First-principles data

We ran r2SCAN meta-GGA on Th2Ni17-type Yb2Co17 and found that its sizes of spin moments (with spin-orbit coupling, Yb) is 0.16 μB, its sizes of spin moments (with spin-orbit coupling, Co) is 1.90 μB and its net spin moment (with spin-orbit coupling) is 29.58 μB per formula unit.
When FeAs2O (space group Pmc21) is calculated with r2SCAN+rVV10 shifted to the HSE06 gap, the refractive index at long wavelengths is 2.93, the electronic permittivity is 8.56, the refractive index at 589 nm is 3.49, the birefringence at long wavelengths is 0.316, the birefringence at 589 nm is 0.676 and the onset of direct absorption at 1 per μm is 1.80 eV.